Simulation summary

DFT-PBE predicts that ZrPt3Si3Ge (Pm) (-1% biaxial strain in the (001) plane) has a calculated E_gap of 0.00 eV.
DFT-PBE predicts that Ni2TeSe (P-6m2) (on the lattice of Cu2TeSe) has a calculated E_gap of 0.00 eV.
DFT-PBE gives ordered InP0.5As0.5 (P3m1) (-1.5% uniaxial strain along [0001], other dimensions held) a calculated E_gap of 0.27 eV.
DFT-PBEsol predicts that ordered Si0.75Ge0.25O2 (R-3) has a calculated E_gap of 2.87 eV.